Calculated properties

freestanding (101)-oriented HfO2 thin film 4 cation layers thick, cut from the ferroelectric orthorhombic Pca2_1 phase, polar axis [001], adsorbed species: OH⁻ (positive face) and H⁺ (negative face), 1 each per 36 Å² | r²SCAN+rVV10 (remark: not checked against measurements) | mean nearest-neighbor cation–anion distance in cation layer 1 from the polarization's positive face: 2.070 Å | mean nearest-neighbor cation–anion distance in cation layer 2 from the polarization's positive face: 2.157 Å | mean nearest-neighbor cation–anion distance in cation layer 3 from the polarization's positive face: 2.137 Å | mean nearest-neighbor cation–anion distance in cation layer 4 from the polarization's positive face: 2.068 Å
a free-standing (011) film of 8 cation layers cut from polar orthorhombic (Pca21) Hf0.5Zr0.5O2, polar axis c, Hf and Zr in alternate planes, with 1 × (Cl⁻ added on the positive face and H⁺ added on the negative face) per 37 Å² cell | r²SCAN+rVV10 (remark: not checked against measurements) | mean nearest-neighbor cation–anion distance in cation layer 1 from the polarization's positive face: 2.129 Å | mean nearest-neighbor cation–anion distance in cation layer 2 from the polarization's positive face: 2.134 Å | mean nearest-neighbor cation–anion distance in cation layer 3 from the polarization's positive face: 2.143 Å | mean nearest-neighbor cation–anion distance in cation layer 4 from the polarization's positive face: 2.140 Å | mean nearest-neighbor cation–anion distance in cation layer 5 from the polarization's positive face: 2.138 Å | mean nearest-neighbor cation–anion distance in cation layer 6 from the polarization's positive face: 2.137 Å
freestanding ZrO2 membrane with (100) faces and 6 cation layers, derived from the monoclinic P21/c polymorph, surface cell: 2 × 1, adsorbates: none | r²SCAN+rVV10 (remark: not checked against measurements) | average bond distance in metal layer 1 counting inward from the surface (mean of top and bottom): 2.086 Å | average bond distance in metal layer 2 counting inward from the surface (mean of top and bottom): 2.139 Å | average bond distance in metal layer 3 counting inward from the surface (mean of top and bottom): 2.144 Å